* pristine C54-TiSi$_2$(001), MoCl5 adsorbed on a full inhibitor layer of acetylacetone (enol) (bound by Hacac → C5H7O2* + H*; 2.6 per nm²), 10 Pa gas pressure, 1.57 nm² cell: transition-state theory on rev-vdW-DF2//r²SCAN+rVV10 (remark: not checked against measurements; each molecule is taken to wait as the bound ion; the adsorbed precursor is ionized, so this holds only at about one per cell; the slab has a lower form; with estimated vibrations) log10 of the equilibrium fractional coverage of the molecular (non-dissociated) precursor state at 400 °C, ignoring its reactions -0.1
* (111) superlattice composed of the perovskites SrTiO$_3$ and CaZrO$_3$, 3 and 1 cation planes in turn, stress-free, space group R3, pseudocubic axes a ≤ b ≤ c, single domain at 0 K and fixed strain: r²SCAN+rVV10 with PBEsol's Born charges and ε∞ (remark: this method missed its lab check; the cell is polar, so this may be a frozen ferroelectric's response; omits the quantum motion that keeps real SrTiO3 non-polar) lowest principal static k-value 66.2, middle principal value of the diagonalised static permittivity tensor 75.2, max. principal static k-value 75.7
* a 5-atom Rh cluster on monolayer h-BN, unreacted with the surface: DFT-PBEsol (remark: the same calculation in r2SCAN+rVV10 missed its lab check) energy of the heaped or upright form less the flat-lying form -2.13 eV
* pair of neutral H and Hg atoms in vacuum, lowest-energy electronic solution found: scalar-relativistic r²SCAN highest occupied molecular orbital (HOMO) energy at r = 1.3 Å -4.34 eV, highest occupied molecular orbital (HOMO) energy at r = 1.4 Å -4.55 eV, highest occupied molecular orbital (HOMO) energy at r = 1.5 Å -4.75 eV, highest occupied molecular orbital (HOMO) energy at r = 1.6 Å -4.94 eV
* m-zirconium oxide, point defect Fe$_{\mathrm{Zr}}$, charge -1, spin 5/2, about C1 symmetry, nucleus: Zr with 7 O at 2.03 to 2.31 Å, 3.83 Å from the atom with the most spin: DD-PBE0 on HSE06 geometries (remark: not checked against measurements) C$_Q$(⁹¹Zr) -24.9 MHz
* 2×1-reconstructed Si(001), otherwise Br-terminated, reaction GeH4(g) → GeH3* + H* (dissociative adsorption) at the two atoms of one dimer (bare Si and bare Si), cell cross-section 2.36 nm² parallel to the surface: HSE06-D3(BJ)//r²SCAN+rVV10 (remark: r2SCAN+rVV10 missed its lab check on barriers) activation barrier from the adsorbed state 0.25 eV, saddle-point energy relative to the separated reactants -0.49 eV, reverse barrier height E$_b$,rev 2.09 eV
* clean (110) surface of tungsten, surface W atom (bonded to 10 W, and to N of the adsorbate; level with the adsorbate-free surface's top heavy atom; one of 4 alike) beside adsorbed atomic N, surface coverage 0.88 nm⁻²: r²SCAN+rVV10 minimum bond distance r$_{min}$(W–W) 2.73 Å, largest bond length d(W–W) 3.23 Å, interatomic distance of the W-N bond (substrate to adsorbate) 1.95 Å
* the gas-phase reaction ScCp2(OH) → ScCp2 + OH: a collision-limit estimate on CCSD(T)//PBE0-D3(BJ) (remark: not checked against measurements) upper limit of log10 k∞ (k∞ in s⁻¹) at 200 °C -37.1, upper limit of log10 k∞ (k∞ in s⁻¹) at 300 °C -27.6, upper limit of log10 k∞ (k∞ in s⁻¹) at 400 °C -20.9
* amorphous SiO$_2$ slab bearing 4.1 OH per square nanometer of surface, band of the skeletal bend at CH bonded to two C (mixed with the skeletal bend at C bonded to two C and Si; the 3rd highest in wavenumber of 3 such; one mode per cell) at the reacting site after the step O-H* + SiPh(OMe)3 → O-SiPh(OMe)2* + MeOH, cell covering 1.5 square nanometres: r²SCAN+rVV10 (remark: one small patch, and a learned potential made the glass; the product may have lower forms) weight of the assigned motion in the band 75 %
* a-Ga-Zn-O (cation ratio Ga:Zn = 1:1), H atom (neighbours Zn at 1.78 Å (which has 3 O), Zn at 1.80 Å (3 O); nearest O at 2.45 and 2.48 Å; H at 1.52 Å) at an O vacancy holding two H (charge +1; as two H on metals; the missing O was bonded to 2 Ga and 1 Zn; nearest metals Ga at 2.0 Å, Zn at 2.0 Å, Ga at 2.4 Å, Zn at 3.1 Å and Ga at 3.2 Å): DFT-r2SCAN (remark: a learned potential made the glass; the structure isn't a minimum in HSE06; this form is never the stable one in HSE06) ¹H isotropic hyperfine coupling constant 466 MHz, ¹H HFCC (smallest-magnitude principal component) 458 MHz, intermediate-magnitude principal value of the ¹H hyperfine tensor 461 MHz, principal value of A(¹H) with the largest magnitude 478 MHz
* the aqueous cleavage of the Sn-O bond of Sn(OH)3-OSn(OH)3 (a cluster model of SnO2) by HCl, 3 further explicit waters, etchant at 1 mol/L, its parts already together, a path on which the metal first binds the new group: ωB97M-V/C-PCM//B3LYP-D4 (remark: this method missed its lab check; the metal has fewer neighbors than in many solids, so may react far more easily than its film; the metal may hold too few waters; ωB97M-V's barriers on metals are below measured ones; forms with a further bridge, which can be much lower, were left out) ΔG‡ at 25 °C (maximum rise in G from the reactants or any prior minimum) 42.6 kJ mol⁻¹, decadic logarithm of the Eyring–Polanyi rate per bond in s⁻¹ at 25 °C with the pre-formed etchant complex at 1 mol dm⁻³ 5.3
* Al:HfO$_2$ (polar Pca2_1, 12.5% cation substitution, dopants clustered on adjacent sites, compensating vacancies on 3.12% of O sites), σ = 0, Hf$_{28}$Al$_4$O$_{62}$ simulation cell, monodomain, direction 1 = longest axis, direction 3 = +P defined from the fluorite structure: DFT-HSE06 (remark: not checked against measurements) second-order elastic constant C11 289 GPa, second-order elastic constant C22 377 GPa, second-order elastic constant C33 369 GPa, second-order elastic constant C23 122 GPa, second-order elastic constant C13 75 GPa, second-order elastic constant C12 121 GPa
* bare ruthenium(0001), reaction HexSH → C6H13S* + H* (by C-H scission; HexSH = hexanethiol), cell footprint 1.01 nm²: r²SCAN+rVV10 (remark: this method missed its lab check on barriers; a lower path may exist) E$_a$ from the adsorbed state 0.63 eV, E$_{TS}$ − E(separated reactants) -1.69 eV
* a-InGaZnO (In:Ga:Zn = 3:1:2), O atom (bonded to 3 In; 2.10 Å from the defect) at an O vacancy (charge +2; the missing O was bonded to 3 In and 1 Zn; nearest metals In at 2.4 Å, In at 2.4 Å, In at 2.4 Å, Zn at 2.9 Å and In at 3.2 Å): DFT-r2SCAN (remark: such values missed their lab check; a learned potential made the glass) C_Q (e²qQ/h) of ¹⁷O 4.18 MHz, η$_Q$ 0.45
* the reaction Al(CH2CHCH2)(CH3)* → Al(CH3)* + CH2CHCH2* on Al/Ir-terminated IrAl(110): r²SCAN+rVV10//rev-vdW-DF2 (remark: this method puts whole depositions too far uphill) ΔE$_r$ (each adsorbed species calculated separately) -0.56 eV
* clean RuAl(110), surface Ru atom (bonded to 6 Al and 4 Ru, and to 2 C and Ru of the adsorbate; 0.2 Å above the adsorbate-free surface's top heavy atom) beside reacted Ru(EtCp)2 (split into C14H17Ru (on Al and Ru) and H (on Ru)), surface coverage 1.00 nm⁻²: PBEsol ΔSCF on r²SCAN+rVV10 geometries (remark: its lab check passed, but had no case like this; its calibration, in a metal, may not carry over; other products may be lower) Ru 3d5/2 core-level binding energy relative to E$_F$ (calibrated against one experimental peak) 279.14 eV